Compound & Space group & System & Theory & Remark & Substitution energy [eV] \\
\hline
Sc4RhPd2Ga & R-3m & Al_Ga, 1-in-4 replacement & SevenNet-l3i5 (machine-learned potential) & - & 0.3 \\
MgZnGa6 & P4/mmm & Al substituting for Ga (next to 8 Ga, 2 Mg and 2 Zn), 1 in 24 & r²SCAN & - & 0.0 \\
cubic TiS2 & Fd-3m & Hf substituting for Ti, 1 in 16 & PET-OMat-S (machine-learned potential) & - & -0.8 \\
HfCrCo & Amm2 & Fe substituting for Co (next to 2 Co, 4 Cr and 6 Hf), 1 in 12 & vdW-DF-C09 & doubtful: it includes the strain energy of another functional's geometry & 0.1 \\
CaGe2O5 & Pbam & Te substituting for Ge (6-fold site), 1 in 8 & HSE06 & - & 4.5 \\
Y4PtAu3 & Pmm2 & Cu_Au (site 1 of 3), 1-in-12 replacement & PET-MAD-S 1.6 (machine-learned potential) & - & 1.3 \\
Ca2IrNi4Sb3 & C222 & Ag_Ni (site 3 of 3), 1-in-12 replacement & MACE-MPA-0 (machine-learned potential) & - & 0.7 \\
eulytine (bismuth orthosilicate) & - & Sb_Bi, 1-in-8 replacement & TM & doubtful: it includes the strain energy of another functional's geometry & 0.1 \\
Ga7P4As3 & Cm & Ge_As (site 2 of 3), 1-in-9 replacement & HSE06 & doubtful: it includes the strain energy of another functional's geometry & 1.8 \\
K5AuBi2 & R-3m & Na_K (next to 6 Bi and 8 K), 1-in-20 replacement & GGA-PBEsol & - & 0.3 \\
Ti8CN4 & P-4m2 & Nb substituting for Ti (site 4 of 4), 1 in 16 & GGA-PBEsol & - & 0.7 \\
FeNiGa2 & P4/mmm & Zn_Ga, 1-in-16 replacement & LDA & doubtful: it includes the strain energy of another functional's geometry & 0.2 \\
Ca2Pd & P31m & Ni substituting for Pd (site 2 of 2), 1 in 9 & GGA-PBEsol & - & 1.5 \\
Y3Ag2Al7 & C2/m & Zn substituting for Al (6-fold site), 1 in 21 & LDA & doubtful: it includes the strain energy of another functional's geometry & 0.2 \\
orthorhombic lanthanum orthotantalate & - & Ir_Ta, 1-in-4 replacement & vdW-DF-C09 & doubtful: it includes the strain energy of another functional's geometry & 8.6 \\
CaAu4Cd2 & I4/mmm & Pt_Au, 1-in-16 replacement & r²SCAN & - & -0.1 \\
YGe2NbO8 & I-4m2 & Al_Ge (site 1 of 2), 1-in-8 replacement & GGA-PBEsol & - & -1.2 \\
dinickel germanide & P63/mmc & Ga_Ni (11-fold site), 1-in-24 replacement & r²SCAN & doubtful: it includes the strain energy of another functional's geometry & 1.5 \\
discandium carbide & P-3m1 & Sb_Sc, 1-in-18 replacement & vdW-DF2 & doubtful: it includes the strain energy of another functional's geometry & 2.0 \\
Al4PAs3 & Pmn21 & Ti substituting for Al (site 3 of 4), 1 in 16 & SevenNet-0 (machine-learned potential) & - & 0.0 \\
Li3Tl & Fm-3m & Cd substituting for Tl, 1 in 8 & r²SCAN & - & 0.3 \\
Mn4RuCo3 & Pmmm & Cu substituting for Co (site 1 of 2), 1 in 12 & GGA-PBEsol & - & 0.8 \\
monoclinic zinc molybdenum oxide & - & Rh_Mo, 1-in-4 replacement & BLYP & doubtful: it includes the strain energy of another functional's geometry & 7.0 \\
tantalum disilicide & P3112 & Sn_Ta, 1-in-9 replacement & mBEEF & doubtful: it includes the strain energy of another functional's geometry & 5.3 \\